{"compound": "CsNa2SbSe4", "space_group": "I-42m, tetragonal", "system": "uniaxial strain ε = +1.6% along [100]", "method": "mBEEF", "CBM effective mass [m₀]": 1.09}
{"compound": "Ca2IrGaO6", "space_group": "C2/m, monoclinic", "system": "+1.5% equibiaxial strain in (010)", "method": "HSE06 hybrid DFT", "magnetic moment [μB/atom]": 0.20}
{"compound": "ordered Sr0.5Ca0.5Cu2O2", "space_group": "I-4m2, tetragonal", "system": "sheared by +4.5% between the [100] and [001] axes", "method": "DFT-LDA", "remark": "doubtful: the cells may differ in a second way, such as a distortion that only some of them made, so their differences needn't come from the stated change", "calculated energy gap [eV]": 1.60}
{"compound": "Mg2STe", "space_group": "Pmc21", "method": "r2SCAN meta-GGA", "mean atomic volume [Å^3/atom]": 27.6}
{"compound": "La2Rh3Zn", "space_group": "R-3m, rhombohedral", "method": "DFT-LDA", "calculated energy gap [eV]": 0.00}
{"compound": "MoRu5", "space_group": "Cmmm, orthorhombic", "method": "vdW-DF-cx", "mean atomic volume [Å^3/atom]": 13.8}
{"compound": "BaCaAl4Se4Te4", "space_group": "C222", "method": "r2SCAN meta-GGA", "calculated direct band gap [eV]": 2.866}
{"compound": "Ga4Sb3N", "space_group": "Pm-3m, cubic", "method": "r2SCAN meta-GGA", "mean atomic volume [Å^3/atom]": 20.9}